{"formula": "monoclinic CdAs2", "sg": "P2_1/c", "case": "(001) slab, 8.2 Å thick", "xc": "r2SCAN", "E_vac − E_VBM [eV]": 4.71}
{"formula": "orthorhombic MgPd6Ag5", "sg": "Cmmm", "case": "(010) slab, 12.0 Å thick", "xc": "r2SCAN", "work function [eV]": 4.70}